First-principles data

Pd6CuZn5 [Cmmm] by DFT (r2SCAN) -> absorptive part ε2 of the interband dielectric function averaged from 800 to 2500 nm 15
ammineite (Cu(NH3)2Cl2) by r2SCAN+U+rVV10 -> average Bader charge of Cu 1.07 e, average Bader charge of N -1.15 e, average Bader charge of H 0.43 e, average Bader charge of Cl -0.68 e
Sc6Ir5Sn [Immm] by DFT (r2SCAN) -> free-carrier plasma frequency 3.49 eV, Fermi velocity vF (rms) 4.48 ×10⁵ m/s, λ × ρ0 19.6 ×10⁻¹⁶ Ω m², ωp,min 3.22 eV, maximum plasma frequency 3.76 eV, ρλ along the most favorable axis 15.7 ×10⁻¹⁶ Ω m²
CaGa2Cl8 [C2/m] by r2SCAN+rVV10 -> average Bader charge of Ca 1.62 e, average Bader charge of Ga 1.65 e, average Bader charge of Cl -0.61 e
Mg2CrRh9 [P4/mmm] by DFT (r2SCAN) -> Cr–Rh nearest-neighbor distance 2.65 angstrom, Rh–Rh nearest-neighbor distance 2.65 angstrom, Mg–Rh nearest-neighbor distance 2.70 angstrom
KLaP2S6 [P2_1/c] by DFT (r2SCAN) -> conduction-band effective mass along b 8.2 m_e, electron m* at 17° relative to the c axis 9.2 m_e, electron eff. mass (17° off the (100) normal) 17 m_e
HoErCBr2 [P3m1] by r2SCAN+rVV10 -> E(VB) − E(VB−1) 0.00 eV
Mg8In2Ga3 [Cmmm] by DFT (r2SCAN) -> 4p orbital population per Ga atom (occupied states) 3.2, occupied Ga 4p band center relative to the Fermi level -2.35 eV
TbPdIn [P-62m] by DFT (r2SCAN) -> Pd–In nearest-neighbor distance 2.76 angstrom, Tb–Pd nearest-neighbor distance 3.01 angstrom
Pd5CuAl2 [Pbam] by DFT (r2SCAN) -> 11 component of the elastic stiffness tensor in Voigt notation 296 GPa, 12 component of the elastic stiffness tensor in Voigt notation 99.2 GPa, 13 component of the elastic stiffness tensor in Voigt notation 137 GPa, 22 component of the elastic stiffness tensor in Voigt notation 267 GPa, 23 component of the elastic stiffness tensor in Voigt notation 164 GPa, 33 component of the elastic stiffness tensor in Voigt notation 243 GPa
Y7Pt3 [P6_3mc] by DFT (r2SCAN) -> normalized volume derivative of the magnetic moment, (V/M)(dM/dV) 0.06, bulk modulus −V(∂P/∂V) 62.2 GPa
TaNbW2 [F-43m] by DFT (r2SCAN) -> tantalum 5d density of states at the Fermi energy per eV per tantalum atom 0.75, niobium 4d density of states at the Fermi energy per eV per niobium atom 0.79, tungsten 5d density of states at the Fermi energy per eV per tungsten atom 0.47